Simulation summary

Q: What does r²SCAN+rVV10//rev-vdW-DF2 give for solid W(C4H6)3 (C4H6 has SMILES C=CC=C) (molecular crystal, space group P63/m, 2 formula units per primitive cell, hypothetical packing copied from the Mo analogue, an ordered model of a disordered crystal) (remark: the same calculation in rev-vdW-DF2 missed its lab check on differences between like compounds; melting and decomposition are ignored)?
A: The log₁₀[p_vap(25 °C)/Pa] is -2.2, the log₁₀[p_vap(75 °C)/Pa] is 0.1, the log₁₀[p_vap(125 °C)/Pa] is 1.9, the log₁₀[p_vap(175 °C)/Pa] is 3.3 and the sublimation temperature T_sub at a vapour pressure of 1 mmHg is 405 K.

Task: estimate the PBE0-D4//rev-vdW-DF2 result for solid Ga2(C8H15N2)2(Et)4 (C8H15N2 has SMILES CCC(C)N=C1CCC[N-]1) (molecular crystal, space group P21/c, 2 formula units per primitive cell, hypothetical packing copied from the Al analogue) (remark: the same calculation in rev-vdW-DF2 missed its lab check on differences between like compounds; melting and decomposition are ignored; this method overstates metal-organics' vapor pressures, on average over tenfold).
Answer: log₁₀[p_vap(25 °C)/Pa] -1.3, log₁₀[p_vap(75 °C)/Pa] 1.5, log₁₀[p_vap(125 °C)/Pa] 3.6, log₁₀[p_vap(175 °C)/Pa] 5.2 and sublimation temperature T_sub at a vapour pressure of 1 mmHg 361 K

Task: estimate the rev-vdW-DF2 result for solid In(C9H19N)(C3HF6O)3 (C9H19N has SMILES CC1(C)CCCC(C)(C)N1, C3HF6O has SMILES [O-]C(C(F)(F)F)C(F)(F)F) (molecular crystal, space group P21/c, 4 formula units per primitive cell) (remark: this method missed its lab check on differences between like compounds; melting and decomposition are ignored; this method overstates metal-organics' vapor pressures, on average over tenfold; a very soft mode may overstate the entropy and pressure; this functional's sublimation energies depend on the pseudopotentials).
Answer: log₁₀[p_vap(25 °C)/Pa] -4.1, log₁₀[p_vap(75 °C)/Pa] -0.7, log₁₀[p_vap(125 °C)/Pa] 1.9, log₁₀[p_vap(175 °C)/Pa] 3.8 and sublimation temperature T_sub at a vapour pressure of 1 mmHg 404 K

Q: What does PBE0-D4//rev-vdW-DF2 give for solid Cu3(C5HF6N2)3 (C5HF6N2 has SMILES FC(F)(F)c1cc(C(F)(F)F)[n-]n1) (molecular crystal, space group P-1, 2 formula units per primitive cell) (remark: the same calculation in rev-vdW-DF2 missed its lab check on differences between like compounds; melting and decomposition are ignored; this method overstates metal-organics' vapor pressures, on average over tenfold; a very soft mode may overstate the entropy and pressure)?
A: The log₁₀[p_vap(25 °C)/Pa] is -4.9, the log₁₀[p_vap(100 °C)/Pa] is 0.1, the log₁₀[p_vap(150 °C)/Pa] is 2.4, the log₁₀[p_vap(200 °C)/Pa] is 4.2 and the sublimation temperature T_sub at a vapour pressure of 1 mmHg is 417 K.

Task: estimate the r²SCAN-D4//rev-vdW-DF2 result for solid W(dmamp)2(NtBu)2 (molecular crystal, space group P-1, 2 formula units per primitive cell) (remark: the same calculation in rev-vdW-DF2 missed its lab check on differences between like compounds; melting and decomposition are ignored; this method overstates metal-organics' vapor pressures, on average over tenfold).
Answer: log₁₀[p_vap(25 °C)/Pa] -1.2, log₁₀[p_vap(100 °C)/Pa] 2.7, log₁₀[p_vap(150 °C)/Pa] 4.5, log₁₀[p_vap(200 °C)/Pa] 5.9 and sublimation temperature T_sub at a vapour pressure of 1 mmHg 360 K

Task: estimate the rev-vdW-DF2 result for solid Ti2(C6H15NSi)2(NMe2)4 (C6H15NSi has SMILES CC(C)(C)[Si](C)(C)[N-2]) (molecular crystal, space group P21/c, 2 formula units per primitive cell) (remark: this method missed its lab check on differences between like compounds; melting and decomposition are ignored; this method overstates metal-organics' vapor pressures, on average over tenfold; this functional's sublimation energies depend on the pseudopotentials).
Answer: log₁₀[p_vap(25 °C)/Pa] -6.5, log₁₀[p_vap(125 °C)/Pa] -0.1, log₁₀[p_vap(175 °C)/Pa] 2.1, log₁₀[p_vap(225 °C)/Pa] 3.7 and sublimation temperature T_sub at a vapour pressure of 1 mmHg 450 K

Q: What does PBE0-D4//rev-vdW-DF2 give for solid In3(C2H6Sb)3(Me)6 (C2H6Sb has SMILES [CH3][Sb-][CH3]) (molecular crystal, space group P21/c, 4 formula units per primitive cell) (remark: the same calculation in rev-vdW-DF2 missed its lab check on differences between like compounds; melting and decomposition are ignored; this method overstates metal-organics' vapor pressures, on average over tenfold; a very soft mode may overstate the entropy and pressure)?
A: The log₁₀[p_vap(25 °C)/Pa] is -2.0, the log₁₀[p_vap(50 °C)/Pa] is -0.1, the log₁₀[p_vap(100 °C)/Pa] is 3.0, the log₁₀[p_vap(150 °C)/Pa] is 5.4 and the sublimation temperature T_sub at a vapour pressure of 1 mmHg is 357 K.

Q: What does rev-vdW-DF2 give for solid Ni(C6H14NO)2 (C6H14NO has SMILES CN(C)C(C)(C)C[O-]) (molecular crystal, space group Pbca, 4 formula units per primitive cell) (remark: this method missed its lab check on differences between like compounds; melting and decomposition are ignored; this method overstates metal-organics' vapor pressures, on average over tenfold; this functional's sublimation energies depend on the pseudopotentials)?
A: The log₁₀[p_vap(25 °C)/Pa] is -5.1, the log₁₀[p_vap(125 °C)/Pa] is 0.3, the log₁₀[p_vap(175 °C)/Pa] is 2.1, the log₁₀[p_vap(225 °C)/Pa] is 3.5 and the sublimation temperature T_sub at a vapour pressure of 1 mmHg is 449 K.

Task: estimate the rev-vdW-DF2 result for Hf(C5H5)2Cl2 in solid form (molecular crystal, space group P-1, 4 formula units per primitive cell, hypothetical packing copied from the Zr analogue) (remark: this method missed its lab check on differences between like compounds; melting and decomposition are ignored; this method overstates metal-organics' vapor pressures, on average over tenfold; this functional's sublimation energies depend on the pseudopotentials).
Answer: log₁₀[p_vap(25 °C)/Pa] -3.3, log₁₀[p_vap(100 °C)/Pa] 0.5, log₁₀[p_vap(150 °C)/Pa] 2.2, log₁₀[p_vap(200 °C)/Pa] 3.6 and sublimation temperature T_sub at a vapour pressure of 1 mmHg 420 K

Task: estimate the r²SCAN-D4//rev-vdW-DF2 result for solid Sn(C6H12NS2)2(C4H9)2 (C6H12NS2 has SMILES CCCCN(C)C(=S)[S-], C4H9 has SMILES [CH2-]CCC) (molecular crystal, space group C2/c, 2 formula units per primitive cell) (remark: the same calculation in rev-vdW-DF2 missed its lab check on differences between like compounds; melting and decomposition are ignored; this method overstates metal-organics' vapor pressures, on average over tenfold).
Answer: log₁₀[p_vap(25 °C)/Pa] -8.0, log₁₀[p_vap(225 °C)/Pa] 3.5, log₁₀[p_vap(275 °C)/Pa] 5.1, log₁₀[p_vap(325 °C)/Pa] 6.4 and sublimation temperature T_sub at a vapour pressure of 1 mmHg 460 K

Q: What does rev-vdW-DF2 give for W(C6H6)(CO)3 in solid form (molecular crystal, space group P21/m, 2 formula units per primitive cell) (remark: this method missed its lab check on differences between like compounds; melting and decomposition are ignored; this method overstates metal-organics' vapor pressures, on average over tenfold; a very soft mode may overstate the entropy and pressure; this functional's sublimation energies depend on the pseudopotentials)?
A: The log₁₀[p_vap(25 °C)/Pa] is -3.0, the log₁₀[p_vap(100 °C)/Pa] is 0.6, the log₁₀[p_vap(150 °C)/Pa] is 2.4, the log₁₀[p_vap(200 °C)/Pa] is 3.7 and the sublimation temperature T_sub at a vapour pressure of 1 mmHg is 416 K.

Q: What does r²SCAN-D4//rev-vdW-DF2 give for solid Co(C14H24N2)(C5H5) (C14H24N2 has SMILES C(C=NC1CCCCC1)=NC1CCCCC1) (molecular crystal, space group P-1, 2 formula units per primitive cell) (remark: the same calculation in rev-vdW-DF2 missed its lab check on differences between like compounds; melting and decomposition are ignored; this method overstates metal-organics' vapor pressures, on average over tenfold)?
A: The log₁₀[p_vap(25 °C)/Pa] is -3.4, the log₁₀[p_vap(150 °C)/Pa] is 2.6, the log₁₀[p_vap(200 °C)/Pa] is 4.2, the log₁₀[p_vap(250 °C)/Pa] is 5.4 and the sublimation temperature T_sub at a vapour pressure of 1 mmHg is 408 K.